First-principles data

| Formula | Space group | System | Theory | Remark | Result |
|---|---|---|---|---|---|
| wurtzite gallium nitride | P63mc | Ga vacancy next to a Si-for-Ga substitution (V_Ga–Si_Ga), total magnetic moment 1 μB for q = +1 and 2 μB for q = 0 | DD-r2SCAN | the spin is unsure; may be a broken-symmetry spin state; the carrier changes its orbital on the way; such barriers missed their lab check, and real ones can be far lower | Eb,p (classical, CC diagram, q = 0 before capture) 0.17 eV; Marcus hole-capture barrier, q = 0 0.18 eV |
| isolated Mg adatom at the B-type step (triangular microfacet) on Ti(0001) | - | - | transition-state theory on RPBE with PBEsol's prefactor | the same calculation in r2SCAN+rVV10 missed its lab check on barriers | intralayer hop rate per path on the terrace, 25 °C 1.3e+11 s⁻¹ |
| amorphous mixed oxide of indium, gallium and zinc in the atomic proportions 3:1:1 | - | Zn atom (bonded to 5 O; 2.91 Å from the defect) at interstitial H (charge +1; as a hydroxyl; nearest metals In at 2.5 Å, Ga at 2.6 Å, Zn at 2.6 Å, In at 2.6 Å and In at 2.7 Å) | r2SCAN | not checked against measurements; a learned potential made the glass; without the cell's charged background, about 0.2 eV higher per unit of positive charge; with the core hole its sign may differ | initial-state contribution to the Zn 1s binding energy shift from the average over Zn atoms in the defect-free film 0.12 eV; change in the atom's initial-state Zn 1s binding energy on introducing the defect 0.08 eV |
| rutile titanium dioxide | P42/mnm | Tc-for-Ti substitution (Tc_Ti), charge -1, spin 1, about D2h symmetry, nucleus: O with 3 Ti at 1.93 to 1.99 Å, 5.39 Å from the atom with the most spin, mean of 4 alike | DD-PBE0 on HSE06 geometries | - | ¹⁷O isotropic hyperfine coupling constant -0.24 MHz; anisotropic part b of the ¹⁷O hyperfine interaction (A∥ = a_iso + 2b) -0.18 MHz; N↑ − N↓ in the atom's Voronoi cell 0.002 electrons |
| alpha-quartz germania | - | F-for-O substitution next to a F-for-O substitution (F_O–F_O), net charge 0 e | r2SCAN | such values missed their lab check | defect-induced change in the 1s binding energy of one oxygen atom 4.3 Å from the center of the defect (initial-state model, relative to the perfect crystal) -0.10 eV; defect-induced change in the 2p binding energy of one germanium atom 4.5 Å from the center of the defect (initial-state model, relative to the perfect crystal) -0.06 eV; ΔEB(O 1s) relative to the perfect crystal (initial state, mean of 2 atoms 4.8 Å from the defect centre) 0.28 eV |
| one He atom on free-standing monolayer 1H-WS2 with a vacancy of one W and three of its S neighbours (cut from the upper face) | - | permeation TS | r2SCAN+rVV10 | the defect has reconstructed, with an atom moved to another site | aperture widening (mean in-plane retreat of the nearest W atoms from the guest) 0.03 Å; maximum displacement of the membrane atoms 0.72 Å; energy penalty for distortion of the host sheet 0.87 eV; total magnetic moment 0.00 Bohr magnetons |
| Si dangling bond (backed by two N and one O) with an added OH near the Si2N2O/Si(001) interface | - | at a depth of 3.4 Å in amorphous Si2N2O from interface 2 | HSE06 | one site in one model; the site was built around H, so may be tight; a lower structure may be missing; the passivant also bonds to other atoms; not checked against measurements | passivation reaction energy (exothermic negative), exchanging atoms with O2 and H2 gas molecules, Fermi level at mid-gap of silicon -3.07 eV; reaction energy ΔE of defect + H2O → passivated defect + 1/2 H2 (Fermi level at Si midgap, negative when exothermic) -0.46 eV |
| Ga7AlAs8 | F-43m | Cd on Al's site, an ordered alloy | r2SCAN with HSE06 band edges + a hydrogenic model with r2SCAN's band mass | spin-orbit coupling matters here, and is left out; this method missed its lab check | ε(0/-1) − Ev 0.04 eV; Ec − ε(0/-1) 1.45 eV |
| AlN(0001), with three F for every four top Al atoms | - | C atom (bonded to H and 2 C) of intact adsorbed acetylacetone (enol), coverage 1.00 per nm² | r2SCAN ΔSCF on r2SCAN+rVV10 geometries | its lab check passed, but had no case like this; the slab has an unscreened polarization field; the slab's own field lowers the top's lines by roughly 0.55 eV against the substrate's; a bond of the surface opens | BE(C 1s) relative to E_vac of the surface prior to adsorption (single-line experimental calibration) 290.87 eV |
| TiB2 | P6/mmm | Li migration by the vacancy mechanism, on Ti's site, paired with a vacancy of Ti | PBEsol on r2SCAN geometries | not checked against measurements; activation energies built on it missed their lab check | Em in the (001) plane 5.11 eV; upper bound on the migration barrier for three-dimensional diffusion 8.66 eV; energy of the highest solute–vacancy exchange transition state above the lowest-energy solute–vacancy pair 1.70 eV |
| InGaZnO4 (IGZO) | P2/m | W-for-In substitution (W_In), Ga and Zn ordered in rows, charge +1, spin 1, on the In site with 6 O at a mean 2.19 Å, about C2h symmetry, nucleus: Zn with 4 O at 1.96 to 2.04 Å, 3.55 Å from the atom with the most spin, mean of 4 alike | PBEsol on HSE06 geometries | sensitive to the k-mesh | ⁶⁷Zn electric quadrupole coupling e²qQ/h 7.54 MHz; N↑ − N↓ in the atom's Voronoi cell 0.003 electrons |
| the reaction Co(iPr-dad)2* → Co(iPr-dad)* + iPr-dad* on Si-terminated CoSi2(111) precovered with 6.1 H per nm² | - | 1.49 nm² cell, iPr-dad: 1,4-diisopropyl-1,4-diazabutadiene | r2SCAN+rVV10//rev-vdW-DF2 | the same calculation in rev-vdW-DF2 missed its lab check on clean surfaces' barriers; a structure isn't fully relaxed; any barrier to entering the layer is left out | transition-state energy relative to the gas-phase reactant -0.10 eV |
| zinc blende AlN with C on 2.08% of the anion sites and O on 2.08% of the anion sites | - | Al48CN46O supercell, zero stress | r2SCAN+rVV10 | - | average effective coordination number of Al 4.0; mean bond distance of Al to its bonded neighbours 1.892 Å; average effective coordination number of N 4.0; mean bond distance of N to its bonded neighbours 1.891 Å; average effective coordination number of C 4.0; mean bond distance of C to its bonded neighbours 1.891 Å |
| V-doped Ge (Fd-3m, 6.8×10²⁰ cm⁻³, 1.56 at.% substitutional V) | - | periodic dopants in the neutral charge state, undoped r2SCAN lattice vectors, spin-orbit effects omitted, bottom of the conduction band taken at L | TASK on r2SCAN geometries | the same calculation in HSE06 missed its lab check; the band edge that is followed isn't the host's outermost in this method | theoretical doped-minus-undoped band gap difference using the host-like band edges 0.184 eV |
| amorphous HfO2 with 6.7 OH per nm² | - | band of the bend of OH bonded to two Hf (the highest in wavenumber of 4 such; one mode per cell) at the reacting site before the step O-H* + HfCl4 → O-HfCl3* + HCl, 1.2 nm² cell | rev-vdW-DF2 | not checked against measurements; one small patch, and a learned potential made the glass | IR intensity per cell with the field normal to the surface 9.6 km/mol |
| reaction SiF* → F* + Si* on Si-terminated tetragonal WSi2(112) precovered with 16.9 Si per nm² | - | simulation cell of 1.24 nm² in the surface plane | harmonic transition-state theory on r2SCAN+rVV10//rev-vdW-DF2 | the same calculation in rev-vdW-DF2 missed its lab check on clean surfaces' barriers; the surface itself rearranges; the layer rearranges into a lower form than its reference; the layer has a lower arrangement that the search missed; counts from the reactant's rearranged layer | log10 of the forward rate coefficient in s⁻¹ at 200 °C -5.3; log10 of the forward rate coefficient in s⁻¹ at 300 °C -2.1; log10 of the forward rate coefficient in s⁻¹ at 400 °C 0.1 |
| hydroxylated monoclinic ZrO2(001), with 7.5 bridging OH per nm² | - | Zr atom (in C9H17N2Zr; bonded to 2 N and 5 C, and to 3 O of the surface) of the adsorbed product of the step O-H* + ZrCp(NMe2)3 → O-Zr(C5H5)(NMe2)2* + HNMe2, coverage 0.93 per nm² | PBEsol ΔSCF on r2SCAN+rVV10 geometries | its lab check passed, but had no case like this; its calibration, in a metal, may not carry over; the product may have lower forms; less sure for a transition metal in a compound | BE(Zr 3d5/2) relative to E_vac of the surface prior to adsorption (single-line experimental calibration) 185.71 eV |
| amorphous mixed oxide of indium, gallium and zinc in the atomic proportions 3:2:1 | - | In atom (bonded to 6 O; 3.49 Å from the defect) at an O vacancy holding one H (charge +1; as H on metal; the missing O was bonded to 1 In, 2 Ga and 1 Zn; nearest metals Ga at 1.9 Å, In at 2.4 Å, Zn at 2.5 Å, Ga at 2.6 Å and Ga at 3.5 Å) | r2SCAN | not checked against measurements; a learned potential made the glass; without the cell's charged background, about 0.2 eV higher per unit of positive charge; with the core hole its sign may differ | initial-state contribution to the In 1s binding energy shift from the average over In atoms in the defect-free film 0.27 eV; change in the atom's initial-state In 1s binding energy on introducing the defect 0.10 eV |
| the aqueous cleavage of the Si-H bond of Si(SiH3)F2-H (a cluster model of silicon) by OH⁻ with N(CH3)4⁺ | - | 3 further explicit waters, etchant at 1 mol/L, its parts already together, associative path | r2SCAN-D4/SMD//B3LYP-D4 | this method missed its lab check; the change with temperature is unreliable; another path, with a much lower barrier, may be taken instead | log₁₀(k_TST/s⁻¹) per bond (80 °C, [preassociated etchant] = 1 M) 5.6 |
| the gas-phase ion-pair formation e⁻ + AsMe2(SiMe3) → AsMe(SiMe3)⁺ (rearranged) + CH3⁻ + e⁻ | - | - | r2SCAN-D4//ωB97X-D3(BJ) | not checked against measurements | thermochemical threshold at 0 K 9.78 eV |
| β-Si3N4(0001) with 6.0 NH2 and 6.0 NH per nm² | - | band of the scissor of NH2 bonded to Si (the higher in wavenumber of 2 such; one mode per cell) at the reacting site after the step N-H* + N-Hf(NH2)3* → (N)2Hf(NH2)2* + NH3 (earlier: HfCl4 binds at N-H and loses Cl as HCl, then NH3 replaces the grafted group's Cl with NH2, releasing HCl (three times)), 1.5 nm² cell | PBEsol | such values missed their lab check in r2SCAN+rVV10; the product may have lower forms | harmonic wavenumber 1552 cm⁻¹ |
| EtOH adsorbed on Ge(110), with one H on each top Ge atom | - | adsorbed without dissociation, 0.74/nm² | RPBE-D3//r2SCAN+rVV10 | not checked against measurements | adsorbate binding energy Eb (more negative = stronger binding) -0.25 eV |
| θ-aluminum oxide | C2/m | H interstitial next to an Al vacancy (H_i–V_Al), charge -1, spin 1/2, on the Al site with 4 O at a mean 1.77 Å, about Cs symmetry, nucleus: O with 2 Al at 1.89 to 1.90 Å, with the most spin | HSE06 | - | ¹⁷O A-tensor eigenvalue of smallest magnitude 83.5 MHz; ¹⁷O principal hyperfine coupling constant (middle by magnitude) 84.6 MHz; ¹⁷O HFC principal value Aii (greatest in magnitude) -315 MHz; A_iso^core(¹⁷O) 112 MHz |
| (101) surface of α-cristobalite SiO2 with 4.9 Q³ silanols per nm² | - | reaction O-Al(iBu)2* + H2O → O-Al(iBu)(OH)* + isobutane (co-reactant's ligand exchange; following O-H* + Al(iBu)3 → O-Al(iBu)2* + isobutane; the grafted Al is bonded to one O and one OH of the surface), periodic cell with a 1.63 nm² cross section | HSE06-D3(BJ)//r2SCAN+rVV10 with a ωB97M-V cluster correction | not checked against measurements | energy of the separated products relative to the separated reactants -1.00 eV; ΔE (separated reactants → adsorbed products, before desorption) -1.38 eV; gaseous product desorption energy 0.39 eV |
| otherwise H-covered diamond(001)-2×1 | - | reaction SiH3* → SiH2* + H* (decomposition of an adsorbed fragment; the group's H moves to a surface C atom that is bonded to its site) at the two atoms of one dimer (C-SiH3 and bare C), 1.01 nm² cell | transition-state theory on ωB97M-V//r2SCAN+rVV10 | r2SCAN+rVV10 missed its lab check on barriers | log10 k (k in s⁻¹) at 700 °C 7.5; log10 k (k in s⁻¹) at 900 °C 8.4; log10 k (k in s⁻¹) at 1100 °C 9.1 |
| CH2CHC surface species on a Mo5Si3(110) slab with silicon termination | - | - | r2SCAN+rVV10//rev-vdW-DF2 | the same calculation in rev-vdW-DF2 missed its lab check | formation energy relative to CH4(g) and H2(g) 3.26 eV |
| Ni3Si | Pm-3m | interstitial I, another low site, I takes a site of Si and pushes that atom out, I next to 11 Ni, one Si atom moved from its own site to a site of Ni, host Ni displaced off the lattice sites, 0.20 Å from the nearest ideal Si site | RPBE on rescaled r2SCAN geometries | not checked against measurements; the lowest interstitial has a host atom off its site, which may take a high barrier to reach; the whole cell distorts with the interstitial, so it may depend much on the cell's size; the small cell strains the interstitial, raising its energy | energy relative to the lowest-energy r2SCAN site, with I beside 12 Ni neighbors and host Ni/Si displaced from lattice sites, ZPE excluded 0.10 eV |
| HfZrO4 | Pc | Si on Hf's site, net spin 1 μB at charge +1 and 0 μB at charge 0 | HISS | it has rearranged away from the named sites; such values missed their lab check | FWHM at 0 K of the luminescence from electron capture by a centre of charge +1 0.59 eV |
| W | Im-3m | ordered alloy with Zr on 1 of 16 W sites, neutral W15Zr cell of symmetry Pm-3m, in tension along [100], other stresses relaxed | RPBE | - | true stress at 15% tensile strain 26.4 GPa; true stress at 17.5% tensile strain 25.9 GPa |
| GaAs(110) (clean surface) | - | surface As atom (bonded to 3 Ga and As; 0.2 Å below the adsorbate-free surface's top heavy atom) beside reacted N2O (split into N2 (with no bond to the surface) and O (on Ga)), surface concentration Γ = 0.74 nm⁻² | HSE06 ΔSCF on r2SCAN+rVV10 geometries | its lab check passed, but had no case like this; other products may be lower | As 3d5/2 core-level shift with respect to the substrate line 0.51 eV |
| the gas-phase ion-pair formation e⁻ + SiMe2(NMe2) → SiMe2⁻ + NMe2⁺ (rearranged) + e⁻ | - | - | PBE0-D3(BJ)//ωB97X-D3(BJ) | not checked against measurements | thermochemical threshold at 0 K 8.30 eV |
| rock-salt magnesium oxide | - | N-for-O substitution next to a B-for-Mg substitution (N_O–B_Mg), charge +1, spin 1/2, about Cs symmetry, nucleus: N with 1 B at 1.44 Å and 5 Mg at 2.23 to 2.50 Å, part of the defect and with the most spin | HSE06 | this charge is never the stable one | isotropic hyperfine parameter A_iso of ¹⁴N 19.2 MHz; ¹⁴N dipolar HFCC A_dip (A∥ = A_iso + 2A_dip) 36.4 MHz; e²Qq/h (¹⁴N) 5.37 MHz; EFG asymmetry parameter η 0.29; N↑ − N↓ in the atom's Voronoi cell 0.756 electrons; s-orbital spin population in the atom's PAW sphere 0.017 electrons |